Ca2BeN2 (100) (space group I4/mmm, #139), 3.5 Å thick
functional: r²SCAN
ionization energy: 1.76 eV

YScCSe (space group P63mc), (11-20) surface, 7.2 Å film
functional: r²SCAN
ionization energy: 4.01 eV

CaMgS2 (001) (space group Cmcm, #63), 13.7 Å thick
functional: SG4
ionization energy: 4.97 eV

MgSnSi2O6 (space group R3, #146), 2D sheet, 2-layer stack
functional: HSE06+D3
remark: doubtful
ionization energy: 4.22 eV

KZnP (11-20) (space group P-6m2, #187), 12.1 Å thick
functional: HSE06
ionization energy: 3.95 eV

CaCuBi (110) (space group F-43m, #216), 9.3 Å thick
functional: r²SCAN
ionization energy: 3.22 eV

TlO4Br (001) (space group Pnma, #62), 11.4 Å thick
functional: sX-LDA
ionization energy: 8.45 eV

MgZn2S3 (space group Imm2), (010) surface, 11.6 Å film
functional: sX-LDA
ionization energy: 7.20 eV

CdAs2 (space group P41212), (001) surface, 5.1 Å film
functional: TASK
ionization energy: 4.64 eV

ordered Hf0.6Zr0.4Se2, neutral antisite Hf on the Zr sublattice in a sheet, 30 atoms per supercell
functional: r²SCAN
ionization energy: 5.80 eV

Li2S (010) (space group Pnma, #62), 5.6 Å thick
functional: rVV10
ionization energy: 5.32 eV

TiCl2 (space group Fmm2, #42), 2D sheet, 4-layer stack
functional: r²SCAN
ionization energy: 4.29 eV